tetragonal Ru$_{2}$TaTi$_{3}$ (P4/mmm, tetragonal), Zr on the Ta site (Zr$_{\mathrm{Ta}}$), 1 of 4 replaced by r²SCAN+SOC => substitution energy 0.17 eV
cubic ZnNiY$_{2}$ (Fm$\bar{3}$m, cubic) by PBEsol => E$_{form}$ -0.34 eV per atom